Q: What does MS0 give for a sheet of Ni3GaTe2?
A: The N(E) within ~0.4 eV of EF is 0.547 states/eV per atom.